Calculated properties

- YSc2InN4 (R3m), +0.75% biaxial strain in the (0001) plane: PBE (remark: doubtful) directionally averaged hole effective mass (harmonic mean) 0.554 mₑ
- MgZnSiO4 (I212121), +4.5% shear strain between [010] and [100]: PBEsol (remark: doubtful) directionally averaged hole effective mass (harmonic mean) 2.977 mₑ
- chalcopyrite CdSiAs2 (I-42d): LDA directionally averaged hole effective mass (harmonic mean) 0.079 mₑ
- Au2PbS3 (Cc), +1% uniaxial strain along [010]: PBE directionally averaged hole effective mass (harmonic mean) 0.379 mₑ
- AlGa2In3P6 (C2): PBEsol directionally averaged hole effective mass (harmonic mean) 0.194 mₑ
- Al2O6PbTi (P4/mmm), at 5 GPa: mBJ directionally averaged hole effective mass (harmonic mean) 0.429 mₑ
- ZnBi2PbO6 (R3): r²SCAN directionally averaged hole effective mass (harmonic mean) 2.522 mₑ
- O6Pb2SnTi (P4mm), uniaxial strain ∥ [110]: -1.2%: PBE directionally averaged hole effective mass (harmonic mean) 0.627 mₑ, energy relative to the unstrained structure 0.759 meV atom⁻¹, uniaxial stress (tension positive) -1.455 GPa
- O2SnZn (P21/m): PBE+rVV10L directionally averaged hole effective mass (harmonic mean) 1.370 mₑ
- AlGaIn2S6 (P-6m2), at 1 GPa: revPBE+D3(BJ) directionally averaged hole effective mass (harmonic mean) 0.830 mₑ
- ordered W0.75Mo0.25Se2 (Pmm2), uniaxial strain ∥ [010]: +2.4%: PBE directionally averaged hole effective mass (harmonic mean) 0.927 mₑ
- InN6Sc5 (C2/m): PBEsol directionally averaged hole effective mass (harmonic mean) 0.518 mₑ
- Ga4S2SeTe, sheet: r²SCAN directionally averaged hole effective mass (harmonic mean) 0.215 mₑ
- KInBrI (R3m), at 1.5 GPa: PBE directionally averaged hole effective mass (harmonic mean) 0.998 mₑ
- ZnCd2WN4 (Pc), -0.75% biaxial strain in the (001) plane: r²SCAN directionally averaged hole effective mass (harmonic mean) 1.295 mₑ, energy relative to the unstrained structure 0.992 meV atom⁻¹, avg. in-plane stress (+ = tension) -1.397 GPa
- CdO2Sn (P4mm), at 1 GPa: vdW-DF-C09 (remark: doubtful: it relaxed to a cell whose proportions differ from the given one's by over 8%) directionally averaged hole effective mass (harmonic mean) 0.561 mₑ
- AlCu2InO4 (P-3m1), +1.6% biaxial strain parallel to (0001): PBE (remark: doubtful) directionally averaged hole effective mass (harmonic mean) 3.080 mₑ
- MgCdZn2Te4 (Pm), -2.25% biaxial strain in the (001) plane, other dimensions held: PBE directionally averaged hole effective mass (harmonic mean) 0.238 mₑ, energy relative to the unstrained structure 10.05 meV atom⁻¹, avg. in-plane stress (+ = tension) -2.211 GPa
- AgLiP2S6 (C2): GLLB-SC (remark: doubtful) directionally averaged hole effective mass (harmonic mean) 1.057 mₑ
- cubic AlAs, +0.8% biaxial strain parallel to (110): RPBE directionally averaged hole effective mass (harmonic mean) 0.214 mₑ, energy relative to the unstrained structure 1.288 meV atom⁻¹, avg. in-plane stress (+ = tension) 1.068 GPa
- GeO7SiY2 (Cm): BLYP+U (remark: doubtful) directionally averaged hole effective mass (harmonic mean) 2.875 mₑ
- Br4Cs2Zn (Pnma), uniaxial strain ∥ [010]: +1%: PBE directionally averaged hole effective mass (harmonic mean) 1.252 mₑ, energy relative to the unstrained structure 0.114 meV atom⁻¹, uniaxial stress (tension positive) 0.121 GPa
- O6Pb2SnZr (R3m): r²SCAN directionally averaged hole effective mass (harmonic mean) 0.831 mₑ
- tetragonal O3PbTi (P4mm), +2% biaxial strain in (110), no Poisson relaxation: PBE (remark: doubtful: it relaxed to a cell whose proportions differ from the given one's by over 8%) directionally averaged hole effective mass (harmonic mean) 0.623 mₑ, energy relative to the unstrained structure 5.949 meV atom⁻¹, avg. in-plane stress (+ = tension) 3.170 GPa